Calculated properties

[DFT-PBEsol] YCu4Zn2 in I4/mmm, (100) facet, slab thickness = 12.7 Å: DOS near EF (about ±0.2 eV) = 0.399 states/eV per atom
[vdW-DF-C09] Mg4AlSn in P4/mmm: DOS near EF (about ±0.2 eV) = 0.347 states/eV per atom
[DFT-PBEsol] CaAg2In, slab cut parallel to the (10-10) plane, ≈8-Å-thick layer with the outermost Ag substituted by Cd, indices in the ordered crystal's lattice basis: DOS near EF (about ±0.2 eV) = 0.505 states/eV per atom
[DFT (LDA)] HfZr2C3 in P-3m1, (10-10) facet, slab thickness = 14.2 Å: DOS near EF (about ±0.2 eV) = 0.379 states/eV per atom
[hybrid DFT (HSE06)] Sr8Ca in I4/mmm: DOS near EF (about ±0.2 eV) = 1.085 states/eV per atom
[DFT-PBEsol] IrB3 in P-6m2: DOS near EF (about ±0.2 eV) = 0.393 states/eV per atom, ⟨vF⟩ = 5.906 10⁵ m/s
[DFT-PBEsol] La2SnO, (001) film, about 9 Å thick (on the ordered crystal's own axes): DOS near EF (about ±0.2 eV) = 0.256 states/eV per atom
[rMS-RPBEl] Fe2PdNi in I4/mmm, (100) facet, slab thickness = 9.0 Å: DOS near EF (about ±0.2 eV) = 0.771 states/eV per atom, DOS spin polarization near EF = -63.75 %, maximum local spin moment = 3.147 μB
[DFT-PBEsol] Pd4Au5, slab cut parallel to the (100) plane, parent-cubic {110} orientation, thickness of about 8 Å, with replacement of the outermost gold by copper: DOS near EF (about ±0.2 eV) = 0.832 states/eV per atom
[DFT-PBEsol] Np2Se5 in P42/nmc, (001) facet, slab thickness = 5.2 Å: DOS near EF (about ±0.2 eV) = 2.418 states/eV per atom, DOS spin polarization near EF = 95.03 %
[DFT (r2SCAN)] Sc4Pd2AuIn in R-3m, (11-20) surface, 9.5 Å film: DOS near EF (about ±0.2 eV) = 0.748 states/eV per atom
[DFT (r2SCAN)] MnRh2Ga in Fm-3m: DOS near EF (about ±0.2 eV) = 0.606 states/eV per atom, ⟨vF⟩ = 3.123 10⁵ m/s, DOS spin polarization near EF = 63.87 %, maximum local spin moment = 3.856 μB